Simulation summary

When near-interface Sn_In in an a-HfO₂/a-In₃GaZn₂O₈ stack (0.9 Å deep in the a-In₃GaZn₂O₈ layer measured from interface 2, bonded to 6 O) is calculated with TASK (remark: one site in one model; shallow levels aren't counted), the Fermi-level-independent charge state in the band gap of amorphous In₃GaZn₂O₈ is 1 e.